Relaxed structures from a DFT study of CH3CH2I adsorbed on Rh(111) precovered with 2.5 Me-amd per nm²

They can include metastable forms and reference structures, such as a clean host or a free molecule. Learned potentials proposed many of the starting structures, and made any amorphous part.

A slab (C18H41IN8Rh100), relaxed in rev-vdW-DF2 with the first 50 atoms held:
168
Lattice="13.4753 0 0 -6.7377 11.67 0 0 0 25" pbc="T T F"
Rh 0 1.556 6
Rh 2.695 1.556 6
Rh 5.39 1.556 6
Rh 8.085 1.556 6
Rh 10.78 1.556 6
Rh -1.347 3.89 6
Rh 1.348 3.89 6
Rh 4.043 3.89 6
Rh 6.738 3.89 6
Rh 9.433 3.89 6
Rh -2.695 6.224 6
Rh 0 6.224 6
Rh 2.695 6.224 6
Rh 5.39 6.224 6
Rh 8.085 6.224 6
Rh -4.043 8.558 6
Rh -1.347 8.558 6
Rh 1.348 8.558 6
Rh 4.043 8.558 6
Rh 6.738 8.558 6
Rh -5.39 10.892 6
Rh -2.695 10.892 6
Rh 0 10.892 6
Rh 2.695 10.892 6
Rh 5.39 10.892 6
Rh 1.348 0.778 8.2
Rh 4.043 0.778 8.2
Rh 6.738 0.778 8.2
Rh 9.433 0.778 8.2
Rh 12.128 0.778 8.2
Rh 0 3.112 8.2
Rh 2.695 3.112 8.2
Rh 5.39 3.112 8.2
Rh 8.085 3.112 8.2
Rh 10.78 3.112 8.2
Rh -1.347 5.446 8.2
Rh 1.348 5.446 8.2
Rh 4.043 5.446 8.2
Rh 6.738 5.446 8.2
Rh 9.433 5.446 8.2
Rh -2.695 7.78 8.2
Rh 0 7.78 8.2
Rh 2.695 7.78 8.2
Rh 5.39 7.78 8.2
Rh 8.085 7.78 8.2
Rh -4.043 10.114 8.2
Rh -1.347 10.114 8.2
Rh 1.348 10.114 8.2
Rh 4.043 10.114 8.2
Rh 6.738 10.114 8.2
Rh 1.35 2.336 10.34
Rh 8.089 4.667 10.338
Rh -0.006 9.333 10.344
Rh 5.394 9.337 10.344
Rh 2.7 0.001 10.369
Rh 8.084 0 10.375
Rh -1.35 2.345 10.379
Rh 4.048 2.35 10.371
Rh 6.75 2.325 10.369
Rh 9.423 2.329 10.368
Rh -2.679 4.668 10.39
Rh 0.003 4.671 10.37
Rh 2.709 4.662 10.365
Rh 5.393 4.667 10.373
Rh -4.043 7.002 10.364
Rh -1.337 6.99 10.393
Rh 1.344 6.994 10.371
Rh 4.054 6.999 10.369
Rh 6.725 6.996 10.378
Rh -5.38 9.343 10.396
Rh -2.702 9.345 10.393
Rh 2.692 9.352 10.373
Rh -6.72 11.663 10.379
Rh -1.36 11.666 10.371
Rh 4.033 11.666 10.377
Rh 0.009 1.559 12.51
Rh 2.693 1.579 12.499
Rh 5.392 1.564 12.496
Rh 10.805 1.561 12.505
Rh 1.362 3.875 12.495
Rh 6.75 3.883 12.5
Rh 9.423 3.88 12.501
Rh 2.687 6.242 12.492
Rh 8.046 6.188 12.531
Rh -1.321 8.57 12.515
Rh 1.339 8.564 12.505
Rh 4.036 8.568 12.503
Rh 6.715 8.563 12.51
Rh -0.016 10.88 12.504
Rh 5.393 10.893 12.509
Rh 8.091 1.555 12.64
Rh -1.336 3.887 12.644
Rh 4.04 3.9 12.645
Rh -2.701 6.213 12.568
Rh -4.056 8.55 12.571
Rh -2.697 10.903 12.642
Rh 0.011 6.214 12.651
Rh 5.369 6.226 12.658
Rh -5.381 10.9 12.655
Rh 2.692 10.908 12.656
N 8.188 1.455 14.686
N -1.218 4.028 14.685
N 4.072 4.059 14.691
N 0.145 5.917 14.681
N 5.211 6.096 14.7
N -5.163 10.941 14.698
N -2.834 11.047 14.687
N 2.579 11.084 14.702
H 2.871 2.347 14.765
H 10.705 2.643 14.841
H 6.9 3.101 14.796
I -3.936 7.008 14.816
H 6.006 8.025 14.813
H 3.347 9.145 14.822
H 6.268 10.551 14.838
H -0.772 10.734 14.847
H 1.057 7.782 14.901
C 8.815 0.475 15.344
C -0.396 4.871 15.317
C 4.666 5.06 15.349
C -4.001 11.121 15.338
H 5.445 0.674 15.38
C 7.621 2.568 15.441
H 2.106 6.421 15.357
C 1.063 6.796 15.397
C -1.574 11.274 15.384
C 3.426 3.002 15.46
C 11.525 3.038 15.465
C 5.736 7.201 15.494
C 3.161 10.003 15.49
C 7.086 10.906 15.485
H 8.388 3.306 15.746
H 12.158 2.174 15.752
H 0.056 0.24 15.851
H -1.43 7.355 15.854
H -2.322 8.922 15.911
H 4.132 10.283 15.942
H 4.158 2.369 15.997
H 6.65 6.923 16.05
H 2.696 3.398 16.19
H 4.989 7.59 16.211
C -2.324 7.872 16.212
H 7.072 2.23 16.339
H 2.481 9.661 16.293
H 7.161 10.218 16.348
H 11.077 3.476 16.376
H -1.576 10.903 16.424
H 0.775 6.952 16.452
C 8.966 0.57 16.849
C -0.061 4.631 16.777
C -4.042 11.423 16.823
C 4.725 5.042 16.862
H 1.861 0.429 17.049
H -0.22 3.582 17.049
H 0.99 4.875 16.976
H 9.869 0.051 17.19
H 3.616 0.231 17.17
H 9.036 1.615 17.173
H 5.693 5.418 17.217
H 4.586 4.034 17.264
H 3.944 5.69 17.297
H 8.104 0.115 17.367
H -0.679 5.252 17.448
H -4.195 10.506 17.416
C -2.701 7.612 17.648
H -2.789 6.535 17.861
H -3.661 8.083 17.913
H -1.936 8.021 18.334

A slab (C18H41IN8Rh100), relaxed in rev-vdW-DF2 with the first 50 atoms held:
168
Lattice="13.4753 0 0 -6.7377 11.67 0 0 0 25" pbc="T T F"
Rh 0 1.556 6
Rh 2.695 1.556 6
Rh 5.39 1.556 6
Rh 8.085 1.556 6
Rh 10.78 1.556 6
Rh -1.347 3.89 6
Rh 1.348 3.89 6
Rh 4.043 3.89 6
Rh 6.738 3.89 6
Rh 9.433 3.89 6
Rh -2.695 6.224 6
Rh 0 6.224 6
Rh 2.695 6.224 6
Rh 5.39 6.224 6
Rh 8.085 6.224 6
Rh -4.043 8.558 6
Rh -1.347 8.558 6
Rh 1.348 8.558 6
Rh 4.043 8.558 6
Rh 6.738 8.558 6
Rh -5.39 10.892 6
Rh -2.695 10.892 6
Rh 0 10.892 6
Rh 2.695 10.892 6
Rh 5.39 10.892 6
Rh 1.348 0.778 8.2
Rh 4.043 0.778 8.2
Rh 6.738 0.778 8.2
Rh 9.433 0.778 8.2
Rh 12.128 0.778 8.2
Rh 0 3.112 8.2
Rh 2.695 3.112 8.2
Rh 5.39 3.112 8.2
Rh 8.085 3.112 8.2
Rh 10.78 3.112 8.2
Rh -1.347 5.446 8.2
Rh 1.348 5.446 8.2
Rh 4.043 5.446 8.2
Rh 6.738 5.446 8.2
Rh 9.433 5.446 8.2
Rh -2.695 7.78 8.2
Rh 0 7.78 8.2
Rh 2.695 7.78 8.2
Rh 5.39 7.78 8.2
Rh 8.085 7.78 8.2
Rh -4.043 10.114 8.2
Rh -1.347 10.114 8.2
Rh 1.348 10.114 8.2
Rh 4.043 10.114 8.2
Rh 6.738 10.114 8.2
Rh 1.35 2.335 10.338
Rh -0.003 9.335 10.34
Rh 5.393 9.332 10.342
Rh 2.696 0 10.373
Rh 8.081 0 10.368
Rh 4.046 2.347 10.366
Rh 6.748 2.328 10.368
Rh 9.418 2.331 10.378
Rh 12.12 2.341 10.373
Rh -2.68 4.654 10.388
Rh 0.001 4.668 10.371
Rh 2.708 4.661 10.367
Rh 5.393 4.666 10.381
Rh 8.088 4.68 10.367
Rh -4.036 7.008 10.361
Rh -1.344 6.985 10.391
Rh 1.343 6.991 10.379
Rh 4.055 6.996 10.374
Rh 6.734 6.986 10.4
Rh -5.396 9.347 10.37
Rh -2.699 9.345 10.373
Rh 2.691 9.354 10.381
Rh -6.725 11.663 10.366
Rh -1.364 11.665 10.37
Rh 4.034 11.667 10.374
Rh 0.016 1.553 12.491
Rh 2.694 1.575 12.502
Rh 5.383 1.552 12.491
Rh 10.802 1.565 12.511
Rh 1.368 3.877 12.495
Rh 6.757 3.877 12.507
Rh 9.436 3.864 12.52
Rh 2.683 6.242 12.505
Rh -4.044 8.57 12.517
Rh -1.333 8.57 12.504
Rh 1.346 8.566 12.511
Rh 4.039 8.566 12.504
Rh 6.718 8.568 12.509
Rh -0.016 10.877 12.496
Rh 5.398 10.894 12.499
Rh 8.084 1.543 12.64
Rh 4.042 3.893 12.639
Rh -2.689 6.219 12.563
Rh 0.006 6.231 12.639
Rh 8.073 6.216 12.585
Rh -2.701 10.888 12.649
Rh -1.316 3.891 12.659
Rh 5.366 6.214 12.669
Rh -5.383 10.893 12.651
Rh 2.698 10.904 12.651
N 7.997 1.332 14.676
N -0.97 3.932 14.685
N 4.065 4.005 14.686
N -0.043 6.069 14.679
N 5.16 6.064 14.714
N -2.873 10.836 14.694
N -5.204 10.898 14.697
N 2.639 11.131 14.692
H 3.392 2.024 14.776
H 7.037 3.182 14.83
I 9.423 6.939 14.832
H 0.399 8.103 14.843
H 4.159 9.719 14.819
H -0.792 10.989 14.818
H 6.212 11.218 14.819
H 11.47 2.124 14.889
H 6.219 7.856 14.867
C 8.588 0.331 15.334
H 6.037 1.811 15.342
C -0.337 4.93 15.313
C 4.511 5.076 15.346
C -4.04 10.775 15.343
H -0.296 2.036 15.369
C 7.067 2.215 15.364
C -1.197 2.679 15.396
C 3.425 2.919 15.422
H 9.671 3.74 15.516
C 0.486 7.187 15.451
C 5.594 7.209 15.504
C 3.394 10.162 15.474
C -1.642 10.709 15.463
C 7.039 10.897 15.474
H 2.38 3.16 15.697
H 1.561 7.059 15.691
H 2.758 9.332 15.84
H -1.465 9.669 15.803
H 7.608 5.137 15.888
H 4.742 7.816 15.859
H 6.785 9.89 15.858
H 3.985 2.642 16.335
H 3.91 10.625 16.336
H -1.632 11.377 16.344
H -6.394 11.6 16.327
H 7.356 2.42 16.408
H -1.501 2.83 16.445
C 8.566 5.392 16.355
H 6.197 6.912 16.381
H -0.078 7.349 16.389
C 9.537 4.256 16.483
C 8.368 0.164 16.825
H 10.522 4.609 16.82
C 0.077 4.766 16.763
C 4.279 5.205 16.838
C -4.04 10.566 16.845
H 0.35 3.726 16.978
H 0.942 5.395 16.995
H 7.367 0.497 17.118
H 3.958 6.225 17.089
H 1.732 10.784 17.12
H 9.183 3.507 17.216
H 3.511 4.513 17.194
H -3.194 9.942 17.154
H -4.959 10.072 17.177
H 8.436 6.002 17.259
H 9.102 0.748 17.406
H 5.206 5.008 17.404
H -3.961 11.528 17.381
H -0.736 5.047 17.455

A slab (C18H41IN8Rh100), relaxed in rev-vdW-DF2 with the first 50 atoms held:
168
Lattice="13.4753 0 0 -6.7377 11.67 0 0 0 25" pbc="T T F"
Rh 0 1.556 6
Rh 2.695 1.556 6
Rh 5.39 1.556 6
Rh 8.085 1.556 6
Rh 10.78 1.556 6
Rh -1.347 3.89 6
Rh 1.348 3.89 6
Rh 4.043 3.89 6
Rh 6.738 3.89 6
Rh 9.433 3.89 6
Rh -2.695 6.224 6
Rh 0 6.224 6
Rh 2.695 6.224 6
Rh 5.39 6.224 6
Rh 8.085 6.224 6
Rh -4.043 8.558 6
Rh -1.347 8.558 6
Rh 1.348 8.558 6
Rh 4.043 8.558 6
Rh 6.738 8.558 6
Rh -5.39 10.892 6
Rh -2.695 10.892 6
Rh 0 10.892 6
Rh 2.695 10.892 6
Rh 5.39 10.892 6
Rh 1.348 0.778 8.2
Rh 4.043 0.778 8.2
Rh 6.738 0.778 8.2
Rh 9.433 0.778 8.2
Rh 12.128 0.778 8.2
Rh 0 3.112 8.2
Rh 2.695 3.112 8.2
Rh 5.39 3.112 8.2
Rh 8.085 3.112 8.2
Rh 10.78 3.112 8.2
Rh -1.347 5.446 8.2
Rh 1.348 5.446 8.2
Rh 4.043 5.446 8.2
Rh 6.738 5.446 8.2
Rh 9.433 5.446 8.2
Rh -2.695 7.78 8.2
Rh 0 7.78 8.2
Rh 2.695 7.78 8.2
Rh 5.39 7.78 8.2
Rh 8.085 7.78 8.2
Rh -4.043 10.114 8.2
Rh -1.347 10.114 8.2
Rh 1.348 10.114 8.2
Rh 4.043 10.114 8.2
Rh 6.738 10.114 8.2
Rh 1.348 2.335 10.341
Rh 4.045 7.005 10.342
Rh -2.692 9.338 10.341
Rh 5.396 0.014 10.379
Rh 8.111 0.004 10.409
Rh 4.042 2.327 10.371
Rh 6.73 2.318 10.387
Rh 9.436 2.333 10.358
Rh -1.35 2.352 10.38
Rh -0.008 4.667 10.367
Rh 2.709 4.659 10.373
Rh 5.383 4.656 10.376
Rh 8.084 4.663 10.357
Rh 10.771 4.664 10.399
Rh -4.03 6.993 10.375
Rh -1.359 6.995 10.364
Rh 1.345 7.014 10.373
Rh 6.745 7.018 10.378
Rh -5.388 9.332 10.376
Rh 0.015 9.332 10.37
Rh 2.698 9.342 10.373
Rh 5.402 9.331 10.36
Rh -6.725 11.665 10.367
Rh -4.056 11.662 10.376
Rh 4.042 11.669 10.37
Rh 2.664 1.545 12.5
Rh -0.001 1.559 12.508
Rh 10.794 1.553 12.522
Rh 1.35 3.883 12.503
Rh 6.728 3.924 12.502
Rh 0.031 6.233 12.496
Rh 2.705 6.22 12.505
Rh 5.392 6.218 12.51
Rh 8.079 6.233 12.512
Rh 4.051 8.533 12.494
Rh -4.025 8.555 12.501
Rh -1.354 8.572 12.504
Rh -2.702 10.873 12.508
Rh -0.025 10.884 12.514
Rh 5.385 10.908 12.488
Rh 8.075 1.53 12.574
Rh 5.365 1.551 12.643
Rh -1.327 3.914 12.648
Rh 9.421 3.911 12.563
Rh -2.674 6.234 12.647
Rh 1.348 8.556 12.646
Rh 6.725 8.56 12.642
Rh 4.039 3.88 12.652
Rh -5.406 10.877 12.658
Rh 2.705 10.857 12.665
N 5.192 1.632 14.691
N 4.047 3.663 14.695
N -1.317 4.15 14.693
N -2.499 6.161 14.694
N 1.404 8.695 14.691
N 6.695 8.751 14.68
N 2.947 10.439 14.674
N -5.497 10.692 14.701
H 4.697 11.596 14.711
H 6.577 0.074 14.839
H 2.184 0.882 14.816
H -0.558 2.208 14.838
I 9.011 2.637 14.85
H 0.112 7.058 14.776
H 3.333 5.619 14.858
H -3.897 7.704 14.859
H 5.936 6.819 15.045
H 4.726 8.114 15.049
C 4.483 2.568 15.331
H 6.622 3.863 15.253
C -1.799 5.22 15.337
C 2.195 9.55 15.338
C 7.376 9.689 15.347
C 5.78 0.533 15.449
C -3.019 7.321 15.41
C 5.762 7.866 15.358
H -2.283 8.147 15.447
C 3.999 11.12 15.425
C 1.932 0.04 15.482
C -0.654 3.109 15.469
C 3.391 4.705 15.474
H 8.249 5.739 15.477
C 0.638 7.733 15.47
H 2.351 4.436 15.749
H -1.691 11.403 15.673
H 0.371 3.399 15.774
H -3.858 11.334 15.911
C 7.437 3.814 15.987
H 4.582 10.418 16.047
H 10.344 0.256 16.074
H 1.287 7.111 16.116
H -0.127 8.222 16.102
H 1.303 0.439 16.3
H 6.243 0.873 16.393
H -1.229 2.828 16.37
H 3.95 4.952 16.396
C 7.983 5.16 16.377
H -3.353 7.083 16.433
H 5.811 7.923 16.458
C 4.156 2.409 16.802
H 7.19 3.153 16.828
C -1.51 5.349 16.82
H 7.216 5.732 16.929
C 2.257 9.5 16.85
C 7.512 9.608 16.856
H 3.119 2.718 16.993
H -0.478 5.038 17.032
H 8.87 5.079 17.023
H 4.266 1.372 17.132
H -1.63 6.377 17.174
H 7.442 8.572 17.206
H 2.962 8.721 17.192
H -4.987 9.995 17.172
H 1.275 9.259 17.274
H 2.584 10.457 17.271
H 4.805 3.04 17.433
H -2.174 4.7 17.416
H 6.739 10.2 17.375
